Simulation summary

Calculations on a neutral Mn-on-Al antisite defect in Al4 Cu1 Mn1 (I422) (24-atom host supercell, chemical potentials taken from the elemental phases) with GGA-PBE yield an E_form of 0.92 eV.
With rVV10, we obtain for Ge2 Pb1 Se4 Sn1 (Pm) an electron effective mass m* of 0.34 mₑ.
Calculations on Nb1 S2 Se2 W1 (Cm) with GFN1-xTB (tight binding) yield a DOS near E_F (about ±0.4 eV) of 0.650 states/eV per atom.
Calculations on O8 Sn3 Ti1 (P3m1) with PBE+U yield a V/N of 29.3 Å^3/atom.
Calculations on ordered Ta0.5Nb0.5N (Imm2) with GGA-PBE yield a computed min. direct gap of 0.621 eV.
Calculations on the Bi1 Ga1 Ir1 Ni1(010) surface (Pmn2_1) (10.5 Å thick) with r²SCAN yield a surface formation energy of 1.50 J m-2.
Calculations on InGaAlAsSb2 (C222) with LDA (remark: doubtful: it includes the strain energy of another functional's geometry) yield a formation enthalpy of 0.03 eV atom⁻¹.
With r²SCAN+rVV10, we obtain for a sheet of MoSeTe (Cm) (1 layer) an electron effective mass m* of 0.57 mₑ.
Calculations on a sheet of Cd2AsI (P3m1) (3 layers) with r²SCAN+D3(BJ) (remark: doubtful) yield a work function Φ of 3.84 eV.
Calculations on a (0001)-oriented slab of Rh2 S3 (~8 Å thick, outermost Rh replaced by Al) with rSCAN yield a VBM depth below vacuum of 6.47 eV.
Calculations on the (100) surface of WIrO4 (P-421m) (9.2 Å film) with GGA-PBE yield a surface formation energy of 1.14 J m-2.
With PET-OMat-S (machine-learned potential), we obtain for InGaAsP (Pmc21) a formation enthalpy of -0.29 eV atom⁻¹.